Formula & Space group & System & Theory & Result \\
\hline
Y6SiTe3S2 & C2/m & - & PBEsol & density of states within about 0.4 eV of the Fermi level 0.375 states/eV per atom; shear modulus (Hill average) 45.90 GPa; Young's modulus (Hill average) 114.7 GPa; Poisson's ratio (Hill average) 0.250; longitudinal speed of sound in a polycrystal 4.942 km/s; transverse speed of sound in a polycrystal 2.855 km/s \\
V3S2 & - & sheet & MS-PBEl & density of states within about 0.4 eV of the Fermi level 0.718 states/eV per atom \\